DFT results

Within RPBE, GdB6 [Pm-3m] is found to have an elastic tensor component C33 of 444 GPa, an elastic tensor component C44 of 49.5 GPa and an elastic tensor component C66 of 49.5 GPa. In the lab, it shows a C44 of 42 GPa (single crystal, 200 K, ultrasonic).
Within r²SCAN+D4, rocksalt RbBr is found to have an elastic tensor component C33 of 36.4 GPa, an elastic tensor component C44 of 3.9 GPa and an elastic tensor component C66 of 3.9 GPa. In the lab, it shows a C44 of 3.9 GPa (single crystal, 298 K, adiabatic).
Within HSEsol, SnNiHf half-Heusler is found to have an elastic tensor component C33 of 283 GPa, an elastic tensor component C44 of 87.3 GPa and an elastic tensor component C66 of 87.3 GPa.
alpha-Al2O3 [R-3c, no. 167] was studied in r2SCAN, where its elastic tensor component C33 equals 509 GPa, its elastic tensor component C44 equals 153 GPa and its elastic tensor component C66 equals 171 GPa. When it is measured, the C33 is 490.2 GPa (corundum, single crystal, 298 K), the C44 is 147 GPa (sapphire, single crystal) and the C66 is 167 GPa (trigonal, single crystal).
hexagonal AgYbGe [P-62m, no. 189] was studied in PBEsol, where its elastic tensor component C33 equals 110 GPa, its elastic tensor component C44 equals 56.3 GPa and its elastic tensor component C66 equals 34.9 GPa. Experiment gives it a C33 of 39.7 GPa (ZrNiAl type, single crystal, 4.2 K, ultrasonic phase comparison), a C44 of 34.4 GPa (ZrNiAl type, single crystal, 4.2 K, ultrasonic phase comparison) and a C66 of 25 GPa (hexagonal, single crystal, 4.2 K, zero field, ultrasonic phase comparison).
B1 LaS was studied in MS2, where its elastic tensor component C33 equals 210 GPa, its elastic tensor component C44 equals 22.6 GPa and its elastic tensor component C66 equals 22.6 GPa.
Within r2SCAN, hcp Zn [P63/mmc, no. 194] is found to have an elastic tensor component C33 of 56.3 GPa, an elastic tensor component C44 of 37.5 GPa and an elastic tensor component C66 of 78.1 GPa. As measured, Zn (P63/mmc) has a C33 of 61 GPa (single crystal, 298 K, adiabatic), a C44 of 38.3 GPa (single crystal, 298 K, adiabatic) and a C66 of 67 GPa (hcp, single crystal, from (c11-c12)/2).
Within optB86b-vdW, EuB6 [Pm-3m] is found to have an elastic tensor component C33 of 442 GPa, an elastic tensor component C44 of 63.8 GPa and an elastic tensor component C66 of 63.8 GPa. In experiments on it, the C44 is 60 GPa (single crystal, 200 K, ultrasonic).